When a Ga atom (bonded to 4 O; 3.50 Å from the defect) at interstitial H (charge -1; as H on metal; nearest metals Ga at 1.6 Å, In at 2.1 Å, In at 2.7 Å, Zn at 3.3 Å and In at 3.4 Å) in amorphous InGaZnO4 is calculated with LAK on r²SCAN geometries (remark: such values missed their lab check; a learned potential made the glass; usually not the lowest form at this charge), the ⁷¹Ga quadrupole coupling C_Q (eQV_zz/h) is 29.3 MHz. When a Ga atom (bonded to 5 O at 1.81 to 2.11 Å) in amorphous Ga2O3 (defect-free, quenched sample 1) is calculated with r²SCAN with semicore states (remark: such values missed their lab check; a learned potential made the glass), the ⁷¹Ga quadrupole coupling C_Q (eQV_zz/h) is 23.0 MHz. We ran DFT (r2SCAN) on a Ga atom (bonded to 4 O; to 5 O without the defect; 3.37 Å from the defect) at interstitial H (charge +1; as a hydroxyl; nearest metals Zn at 2.3 Å, Zn at 2.6 Å, Zn at 2.6 Å, In at 2.7 Å and In at 2.8 Å) in amorphous In-Ga-Zn oxide (In:Ga:Zn = 1:1:2) (remark: such values missed their lab check; a learned potential made the glass) and found that its ⁷¹Ga quadrupole coupling C_Q (eQV_zz/h) is 18.8 MHz and its EFG tensor asymmetry is 0.17. When a Ga atom (bonded to 4 O at 1.80 to 1.88 Å) in amorphous In-Ga-Zn oxide (In:Ga:Zn = 2:1:2) (defect-free, quenched sample 4) is calculated with DFT (r2SCAN) (remark: such values missed their lab check; a learned potential made the glass), the ⁷¹Ga quadrupole coupling C_Q (eQV_zz/h) is -14.9 MHz and the EFG tensor asymmetry is 0.71.